Crystal & Space group & Theory & Result \\
\hline
intermetallic HfFe$_{6}$Ga$_{6}$ & #71 & LDA & longest Fe bond length in the first coordination shell 2.541 Å \\
intermetallic VIr$_{3}$ & #139 & PBEsol & calculated density 19.04 g cm⁻³; average nearest-neighbor distance 2.683 Å; lattice parameter along the a axis 3.802 Å; lattice parameter c 7.574 Å; mean bond length between the Ir site and its 12 nearest neighbours 2.685 Å \\